shorted capacitor of (0001)-oriented wurtzite-type AlN with (001)-oriented, MoO₂-terminated SrMoO₃ electrodes, 8 cation planes thick, cubic perovskite SrMoO3 strained to fit the film, single domain
functional: LDA on r2SCAN+rVV10 geometries
remark: the same calculation in HSE06 missed its lab check; an electrode reconstructed; an interface reacted; sensitive to spin
electron barrier (interface that the polarization points away from): 3.16 eV
electron barrier (interface that the polarization points toward): 1.97 eV
hole barrier (interface that the polarization points away from): 1.12 eV
hole barrier (interface that the polarization points toward): 2.32 eV

MFM capacitor at 0 V (ferroelectric: tetragonal P4mm PbTiO₃ (001), both electrodes: Al (001)), 17 cation planes thick, ending in PbO, fcc Al strained to fit the film, abrupt single-domain model
functional: LDA on r2SCAN+rVV10 geometries
remark: the same calculation in HSE06 missed its lab check; sensitive to the k-mesh; a band edge is near the Fermi level in r2SCAN+rVV10, so carriers may spill into the film
electron barrier (interface that the polarization points away from): 0.33 eV
electron barrier (interface that the polarization points toward): 0.00 eV
hole barrier (interface that the polarization points away from): 1.30 eV
hole barrier (interface that the polarization points toward): 1.64 eV

MFM capacitor at 0 V (ferroelectric: tetragonal P4mm KNbO₃ (001), both electrodes: Pd (001)), 16-cation-layer film, bottom/top termination NbO₂/KO, fcc-Pd strained to the film lattice, abrupt monodomain model, upward polarization obtained by spontaneous switching of the downward state
functional: r2SCAN+rVV10
remark: the same calculation in HSE06 missed its lab check; carriers spilled into the film in r2SCAN+rVV10, so barriers and fields reflect a pinned band edge, not the interface
electron barrier (interface that the polarization points away from): 0.00 eV
electron barrier (interface that the polarization points toward): 0.49 eV
hole barrier (interface that the polarization points away from): 1.99 eV
hole barrier (interface that the polarization points toward): 1.50 eV

VN/o-HfO₂/VN stack in short circuit ((001)-oriented Pca2_1 film, V-terminated (111) electrodes), 8 cation layers thick, VN (NaCl structure) strained to the film's in-plane lattice, single-domain state, abrupt interfaces, polarization zero at cubic fluorite
functional: LDA on r2SCAN+rVV10 geometries
remark: the same calculation in HSE06 missed its lab check
electron barrier (interface that the polarization points away from): 1.23 eV
electron barrier (interface that the polarization points toward): 1.54 eV
hole barrier (interface that the polarization points away from): 3.10 eV
hole barrier (interface that the polarization points toward): 2.79 eV

slab of hexagonal wurtzite Al₀.₇₅Sc₀.₂₅N(0001) in contact on both sides with the Zr-terminated surface of short-circuited ZrB₂(0001) electrodes, 8-cation-layer monodomain film, minority cations ordered in zigzag chains, sharp interfaces, AlB₂-structure ZrB₂ electrodes strained to the film lattice
functional: RPBE on r2SCAN+rVV10 geometries
remark: the same calculation in HSE06 missed its lab check; carriers spilled into the film in r2SCAN+rVV10, so barriers and fields reflect a pinned band edge, not the interface
electron barrier (interface that the polarization points away from): -0.02 eV
electron barrier (interface that the polarization points toward): 1.79 eV
hole barrier (interface that the polarization points away from): 3.91 eV
hole barrier (interface that the polarization points toward): 2.10 eV

shorted capacitor of polar (Pca21) Hf0.5Zr0.5O2 (001) on W(110) and under Mo(110), 8 cation planes thick, ordered alloy, bcc W and bcc Mo strained to fit the film, abrupt single-domain model, polarization counted from cubic fluorite, polarized toward the top interface
functional: LDA on r2SCAN+rVV10 geometries
remark: the same calculation in HSE06 missed its lab check
electron barrier (interface that the polarization points away from): 1.26 eV
electron barrier (interface that the polarization points toward): 1.14 eV
hole barrier (interface that the polarization points away from): 2.74 eV
hole barrier (interface that the polarization points toward): 2.85 eV

a shorted capacitor of tetragonal (P4mm) BaTiO3 (001) between SrO-ended SrRuO3(001) electrodes, 17 cation planes thick, ending in TiO2, cubic perovskite SrRuO3 strained to fit the film, abrupt single-domain model, with Zr in place of all the outermost cations at its top interface, polarized toward the top interface
functional: spin-polarized r2SCAN+rVV10 on geometries relaxed without spin
remark: the same calculation in HSE06 missed its lab check
electron barrier (interface that the polarization points away from): 1.21 eV
electron barrier (interface that the polarization points toward): 0.62 eV
hole barrier (interface that the polarization points away from): 1.01 eV
hole barrier (interface that the polarization points toward): 1.60 eV

short-circuited TaC(111)/wz-Al₀.₆₇Sc₀.₃₃N(0001)/TaC(111) heterostructure with each electrode terminated by its C plane, film thickness 8 cation planes, less abundant cation ordered in zigzag chains, rock-salt-structured TaC strained in-plane to match the film, atomically sharp interfaces, single-domain state
functional: RPBE on r2SCAN+rVV10 geometries
remark: the same calculation in HSE06 missed its lab check
electron barrier (interface that the polarization points away from): 1.58 eV
electron barrier (interface that the polarization points toward): 1.96 eV
hole barrier (interface that the polarization points away from): 1.45 eV
hole barrier (interface that the polarization points toward): 1.07 eV

a shorted capacitor of tetragonal (P4mm) PbTiO3 (001) between TiN(001) electrodes, 17 cation planes thick, ending in TiO2, rock-salt TiN strained to fit the film, abrupt single-domain model
functional: TASK on r2SCAN+rVV10 geometries
remark: the same calculation in HSE06 missed its lab check; the electrode is strained by up to 8.1%; sensitive to the k-mesh; carriers spilled into the film in r2SCAN+rVV10, so barriers and fields reflect a pinned band edge, not the interface
electron barrier (interface that the polarization points away from): -0.01 eV
electron barrier (interface that the polarization points toward): -0.37 eV
hole barrier (interface that the polarization points away from): 2.46 eV
hole barrier (interface that the polarization points toward): 2.82 eV

short-circuited TaN(111)/wz-Ga₀.₆₇Sc₀.₃₃N(0001)/TaN(111) heterostructure with each electrode terminated by its Ta plane, 8 cation layers thick, ordered alloy with zigzag minority-cation chains, rock-salt TaN strained to match the film, single domain
functional: PBEsol with a finer k-mesh on r2SCAN+rVV10 geometries
remark: the same calculation in HSE06 missed its lab check; the electrode is strained by up to 6.5%; an interface reacted
electron barrier (interface that the polarization points away from): 1.49 eV
electron barrier (interface that the polarization points toward): 0.79 eV
hole barrier (interface that the polarization points away from): 1.50 eV
hole barrier (interface that the polarization points toward): 2.20 eV

a shorted capacitor of tetragonal (P4mm) BaTiO3 (001) between Pd(001) electrodes, 16 cation planes thick, ending in TiO2 below and BaO above, fcc Pd strained to fit the film, abrupt single-domain model, polarized toward the top interface, reached by spontaneous reversal from the opposite polarity
functional: RPBE on r2SCAN+rVV10 geometries
remark: the same calculation in HSE06 missed its lab check
electron barrier (interface that the polarization points away from): 0.48 eV
electron barrier (interface that the polarization points toward): 0.62 eV
hole barrier (interface that the polarization points away from): 1.43 eV
hole barrier (interface that the polarization points toward): 1.29 eV

a shorted capacitor of polar (Pca21) Hf0.5Zr0.5O2 (001) between W(110) electrodes, 8 cation planes thick, ordered alloy, bcc W strained to fit the film, abrupt single-domain model, polarization counted from cubic fluorite, with Nb in place of all the outermost cations and 1/2 O added for each outermost cation at its top interface, polarized toward the top interface
functional: r2SCAN+rVV10
remark: the same calculation in HSE06 missed its lab check
electron barrier (interface that the polarization points away from): 1.56 eV
electron barrier (interface that the polarization points toward): 1.52 eV
hole barrier (interface that the polarization points away from): 3.05 eV
hole barrier (interface that the polarization points toward): 3.08 eV

short-circuited TaC(111)/wz-AlN(0001)/TaC(111) heterostructure with each electrode terminated by its C plane, 8 cation layers thick, rock-salt TaC strained to match the film, abrupt interfaces, single domain
functional: PBEsol on r2SCAN+rVV10 geometries
remark: the same calculation in HSE06 missed its lab check
electron barrier (interface that the polarization points away from): 1.26 eV
electron barrier (interface that the polarization points toward): 2.83 eV
hole barrier (interface that the polarization points away from): 3.00 eV
hole barrier (interface that the polarization points toward): 1.44 eV

wurtzite AlN(0001) capacitor with short-circuited Ta(111) electrodes, t_FE = 8 cation layers, Ta (bcc) strained to the FE, abrupt interfaces, single domain
functional: r2SCAN+rVV10
remark: the same calculation in HSE06 missed its lab check; an electrode reconstructed
electron barrier (interface that the polarization points away from): 2.52 eV
electron barrier (interface that the polarization points toward): 2.61 eV
hole barrier (interface that the polarization points away from): 2.41 eV
hole barrier (interface that the polarization points toward): 2.32 eV

orthorhombic (Pca2_1) ZrO₂(111) ferroelectric capacitor with Ru(0001) electrodes at zero bias, monodomain layer 6 cation planes thick, abrupt junctions, hcp Ru strained to be commensurate with it, P taken as the difference from cubic fluorite
functional: HSE06 band edges on the r2SCAN+rVV10 line-up
remark: this method missed its lab check
electron barrier (interface that the polarization points away from): 2.04 eV
electron barrier (interface that the polarization points toward): 2.27 eV
hole barrier (interface that the polarization points away from): 3.47 eV
hole barrier (interface that the polarization points toward): 3.25 eV

MFM capacitor at 0 V (ferroelectric: tetragonal P4mm PbTiO₃ (001), both electrodes: Pt (001)), 21 cation planes thick, ending in TiO2, fcc Pt strained to fit the film, abrupt single-domain model
functional: TASK on r2SCAN+rVV10 geometries
remark: the same calculation in HSE06 missed its lab check
electron barrier (interface that the polarization points away from): 1.12 eV
electron barrier (interface that the polarization points toward): 0.58 eV
hole barrier (interface that the polarization points away from): 1.42 eV
hole barrier (interface that the polarization points toward): 1.96 eV

metal-ferroelectric-metal stack of (001)-oriented Pca2_1 HfO₂ and Co-terminated CoSi₂(001) at zero bias, 8 cation planes in the film, lattice mismatch taken up by straining the CaF2-type CoSi₂, sharp-interface monodomain model, polarization relative to the cubic fluorite parent
functional: r2SCAN+rVV10
remark: the same calculation in HSE06 missed its lab check; the electrode is strained by up to 5.6%
electron barrier (interface that the polarization points away from): 1.92 eV
electron barrier (interface that the polarization points toward): 3.17 eV
hole barrier (interface that the polarization points away from): 3.12 eV
hole barrier (interface that the polarization points toward): 1.87 eV

a shorted capacitor of polar (Pca21) Hf0.5Zr0.5O2 (001) between Ti-ended TiN(111) electrodes, 8 cation planes thick, ordered alloy, rock-salt TiN strained to fit the film, abrupt single-domain model, polarization counted from cubic fluorite, with Ti in place of all the outermost cations at its top interface, polarized toward the top interface
functional: TASK on r2SCAN+rVV10 geometries
remark: the same calculation in HSE06 missed its lab check; sensitive to spin; the film became distorted at an interface
electron barrier (interface that the polarization points away from): 1.14 eV
electron barrier (interface that the polarization points toward): 0.68 eV
hole barrier (interface that the polarization points away from): 4.20 eV
hole barrier (interface that the polarization points toward): 4.65 eV

a shorted capacitor of tetragonal (P4mm) BaTiO3 (001) between Ru-ended RuAl(001) electrodes, 16 cation planes thick, ending in TiO2 below and BaO above, CsCl-type RuAl strained to fit the film, abrupt single-domain model, polarized away from the top interface
functional: HSE06 band edges on the r2SCAN+rVV10 line-up
remark: this method missed its lab check; the electrode is strained by up to 5.9%; carriers spilled into the film in r2SCAN+rVV10, so barriers and fields reflect a pinned band edge, not the interface
electron barrier (interface that the polarization points away from): 0.28 eV
electron barrier (interface that the polarization points toward): 0.35 eV
hole barrier (interface that the polarization points away from): 3.05 eV
hole barrier (interface that the polarization points toward): 2.99 eV

short-circuited SrIrO₃/PbTiO₃/SrIrO₃ (001) capacitor with a tetragonal P4mm film and IrO₂-terminated electrodes, thickness 17 cation planes, terminated by PbO, SrIrO₃ in the cubic perovskite structure strained to match the ferroelectric, abrupt junctions, single-domain state
functional: PBEsol with a finer k-mesh on r2SCAN+rVV10 geometries
remark: the same calculation in HSE06 missed its lab check; a band edge is near the Fermi level in r2SCAN+rVV10, so carriers may spill into the film
electron barrier (interface that the polarization points away from): 0.94 eV
electron barrier (interface that the polarization points toward): -0.04 eV
hole barrier (interface that the polarization points away from): 0.71 eV
hole barrier (interface that the polarization points toward): 1.69 eV

short-circuited RuO₂(101)/wz-GaN(0001)/RuO₂(101) heterostructure with each electrode terminated by its O plane, t_FE = 8 cation layers, rutile RuO₂ strained to the FE lattice, monodomain
functional: r2SCAN+rVV10
remark: the same calculation in HSE06 missed its lab check; the electrode is strained by up to 5.2%; an electrode reconstructed; an interface reacted; in GaN, electron barriers came out too high and hole barriers too low
electron barrier (interface that the polarization points away from): 1.69 eV
electron barrier (interface that the polarization points toward): 0.89 eV
hole barrier (interface that the polarization points away from): 0.66 eV
hole barrier (interface that the polarization points toward): 1.46 eV

orthorhombic (Pca2_1) Hf₀.₅Zr₀.₅O₂(001) ferroelectric capacitor with Mo(111) electrodes at zero bias, monodomain ferroelectric 8 cation layers thick, bcc Mo strained to be commensurate with it, ordered cation sublattice, sharp interfaces, zero of polarization at cubic fluorite
functional: r2SCAN+rVV10
remark: the same calculation in HSE06 missed its lab check; the electrode is strained by up to 6.3%; an electrode reconstructed
electron barrier (interface that the polarization points away from): 1.40 eV
electron barrier (interface that the polarization points toward): 2.19 eV
hole barrier (interface that the polarization points away from): 3.23 eV
hole barrier (interface that the polarization points toward): 2.44 eV

a shorted capacitor of polar (Pca21) ZrO2 (001) between Ti-ended TiN(111) electrodes, 8 cation planes thick, rock-salt TiN strained to fit the film, abrupt single-domain model, polarization counted from cubic fluorite
functional: TASK on r2SCAN+rVV10 geometries
remark: the same calculation in HSE06 missed its lab check; a band edge is near the Fermi level in r2SCAN+rVV10, so carriers may spill into the film
electron barrier (interface that the polarization points away from): 1.01 eV
electron barrier (interface that the polarization points toward): 0.16 eV
hole barrier (interface that the polarization points away from): 4.14 eV
hole barrier (interface that the polarization points toward): 4.98 eV

orthorhombic (Pca2_1) ZrO₂(001) ferroelectric capacitor with Mo(110) electrodes at zero bias, body-centred cubic Mo strained onto a film of 8 cation planes, atomically abrupt contacts, single-domain state, zero of polarisation at cubic fluorite
functional: HSE06 band edges on the r2SCAN+rVV10 line-up
remark: this method missed its lab check
electron barrier (interface that the polarization points away from): 1.89 eV
electron barrier (interface that the polarization points toward): 1.69 eV
hole barrier (interface that the polarization points away from): 3.66 eV
hole barrier (interface that the polarization points toward): 3.86 eV

short-circuited SrRuO₃/PbTiO₃/SrRuO₃ (001) capacitor with a tetragonal P4mm film and SrO-terminated electrodes, 17 cation planes thick, ending in TiO2, cubic perovskite SrRuO3 strained to fit the film, abrupt single-domain model, with Sn in place of all the outermost cations at its top interface, polarized away from the top interface
functional: r2SCAN+rVV10
remark: the same calculation in HSE06 missed its lab check; sensitive to spin; carriers spilled into the film in r2SCAN+rVV10, so barriers and fields reflect a pinned band edge, not the interface
electron barrier (interface that the polarization points away from): 1.27 eV
electron barrier (interface that the polarization points toward): -0.23 eV
hole barrier (interface that the polarization points away from): 0.68 eV
hole barrier (interface that the polarization points toward): 2.18 eV

a shorted capacitor of wurtzite Al0.67Sc0.33N (0001) between Al(111) electrodes, 10 cation planes thick, ordered alloy with zigzag chains of the rarer cation, fcc Al strained to fit the film, abrupt single-domain model
functional: TASK on r2SCAN+rVV10 geometries
remark: the same calculation in HSE06 missed its lab check; an electrode reconstructed
electron barrier (interface that the polarization points away from): 1.26 eV
electron barrier (interface that the polarization points toward): 1.47 eV
hole barrier (interface that the polarization points away from): 2.72 eV
hole barrier (interface that the polarization points toward): 2.51 eV

short-circuited SrNbO₃/PbTiO₃/SrNbO₃ (001) capacitor with a tetragonal P4mm film and SrO-terminated electrodes, thickness 17 cation planes, terminated by TiO₂, SrNbO₃ in the cubic perovskite structure strained to match the ferroelectric, abrupt junctions, single-domain state
functional: LDA on r2SCAN+rVV10 geometries
remark: the same calculation in HSE06 missed its lab check; sensitive to the k-mesh; carriers spilled into the film in r2SCAN+rVV10, so barriers and fields reflect a pinned band edge, not the interface
electron barrier (interface that the polarization points away from): -0.03 eV
electron barrier (interface that the polarization points toward): -0.58 eV
hole barrier (interface that the polarization points away from): 1.54 eV
hole barrier (interface that the polarization points toward): 2.08 eV

metal-ferroelectric-metal stack of (001)-oriented Pca2_1 HfO₂ and Si-terminated MoSi₂(001) at zero bias, 8 cation planes thick, tetragonal MoSi2 strained to fit the film, abrupt single-domain model, polarization counted from cubic fluorite
functional: HSE06 band edges on the r2SCAN+rVV10 line-up
remark: this method missed its lab check
electron barrier (interface that the polarization points away from): 2.34 eV
electron barrier (interface that the polarization points toward): 3.01 eV
hole barrier (interface that the polarization points away from): 3.87 eV
hole barrier (interface that the polarization points toward): 3.19 eV

a shorted capacitor of tetragonal (P42/nmc) ZrO2 (100) between W(110) electrodes, 8 cation planes thick, clamped to the polar phase's lattice, pseudocubic indices, fourfold axis in the plane along the polar phase's long axis, bcc W strained to fit the film, abrupt single-domain model
functional: LDA on r2SCAN+rVV10 geometries
remark: the same calculation in HSE06 missed its lab check
electron barrier (mean of both interfaces): 0.65 eV
hole barrier (mean of both interfaces): 3.37 eV

a shorted capacitor of wurtzite Al0.75Sc0.25N (0001) between Mo(110) electrodes, 8 cation planes thick, ordered alloy with zigzag chains of the rarer cation, bcc Mo strained to fit the film, abrupt single-domain model
functional: PBEsol with a finer k-mesh on r2SCAN+rVV10 geometries
remark: the same calculation in HSE06 missed its lab check; the electrode is strained by up to 6.3%
electron barrier (interface that the polarization points away from): 1.20 eV
electron barrier (interface that the polarization points toward): 1.92 eV
hole barrier (interface that the polarization points away from): 2.46 eV
hole barrier (interface that the polarization points toward): 1.74 eV

wurtzite AlN(0001) capacitor with short-circuited Cu(001) electrodes, monodomain ferroelectric 8 cation layers thick, fcc Cu constrained to its in-plane lattice, abrupt interfaces
functional: HSE06 band edges on the r2SCAN+rVV10 line-up
remark: this method missed its lab check; the electrode is strained by up to 6.4%
electron barrier (interface that the polarization points away from): 3.59 eV
electron barrier (interface that the polarization points toward): 2.73 eV
hole barrier (interface that the polarization points away from): 2.05 eV
hole barrier (interface that the polarization points toward): 2.92 eV

short-circuited Zr(0001)/wurtzite Al₀.₆₇Sc₀.₃₃N(0001)/Zr(0001) capacitor, monodomain ordered-alloy slab of 8 cation planes, minority cations forming zigzag chains, hcp Zr strained to be commensurate with the slab
functional: RPBE on r2SCAN+rVV10 geometries
remark: the same calculation in HSE06 missed its lab check; an interface reacted; a band edge may be pinned at the Fermi level
electron barrier (interface that the polarization points away from): 0.24 eV
electron barrier (interface that the polarization points toward): 0.29 eV
hole barrier (interface that the polarization points away from): 2.65 eV
hole barrier (interface that the polarization points toward): 2.60 eV